When Sr₃Cu₂O₄Cl₂ in I4/mmm, No. 139 is calculated with r2SCAN+U, the magnetic moment is 0.00 μB/atom.
When Sc₃Zn₃Al₂ in Cmcm, No. 63 is calculated with r²SCAN, the volume is 18.3 Å3/atom.
We ran HSE on MgAl₂I₈ in C2/m, No. 12 and found that its calculated smallest direct band-gap energy E_g,dir is 3.81 eV, its calculated electronic band gap E_g with SOC included is 3.47 eV and its calculated minimum direct band gap with spin-orbit coupling is 3.56 eV.
We ran r2SCAN+rVV10 on ZrSe₂S in P2₁/m, No. 11 and found that its ratio of bulk to shear moduli (K/G) is 1.55, its longitudinal speed of sound is 3.82 km s⁻¹, its transverse elastic wave velocity v_t is 2.25 km s⁻¹, its average elastic wave velocity v_m is 2.49 km s⁻¹, its Debye temperature is 261 K and its glass limit of κ_lat is 0.57 W/m·K.
We ran r2SCAN+rVV10 on Cu₂InAlTe₄ in I-4, No. 82 and found that its ratio of bulk to shear moduli (K/G) is 2.31, its longitudinal speed of sound is 3.91 km s⁻¹, its transverse elastic wave velocity v_t is 2.05 km s⁻¹, its average elastic wave velocity v_m is 2.29 km s⁻¹, its Debye temperature is 224 K and its glass limit of κ_lat is 0.48 W/m·K.
When Fr₂HgF₅ in P4/mmm, No. 123 is calculated with HSE, the calculated smallest direct band-gap energy E_g,dir is 1.64 eV and the calculated electronic band gap E_g with SOC included is 1.64 eV.
We ran r2SCAN+rVV10 on SnTeSe₄ in C2/m, No. 12 and found that its V_zz(Sn) is 0.40 ×10²¹ V/m², its η_Q(Sn) is 0.74, its V_zz(Te) is 2.55 ×10²¹ V/m² and its η_Q(Te) is 0.75.
We ran r2SCAN+rVV10 on C₅H₉LuN₂O₈ in C222₁, No. 20 and found that its ratio of bulk to shear moduli (K/G) is 3.07, its longitudinal speed of sound is 5.12 km s⁻¹, its transverse elastic wave velocity v_t is 2.44 km s⁻¹, its average elastic wave velocity v_m is 2.74 km s⁻¹, its Debye temperature is 380 K and its glass limit of κ_lat is 1.2 W/m·K.
We ran r²SCAN on V₂Pd in P4/nmm, No. 129 and found that its volume is 13.9 Å3/atom.
We ran r²SCAN on Sr₂BiZrO₆ in P2₁/c, No. 14 and found that its wavelength at the reflectance minimum is 440 nm and its reflectance at the dip minimum is 8 %.
When CsK₂TaO₄ in I-42m, No. 121 is calculated with r²SCAN, the m_h* (ab plane) is 8.1 m_0 and the effective mass of holes in the c direction is 24 m_0.
When Ti₂ON₂ in P1, No. 1 is calculated with r²SCAN, the minimum titanium–nitrogen bond distance d_min is 1.90 Å and the minimum titanium–oxygen bond distance d_min is 1.99 Å.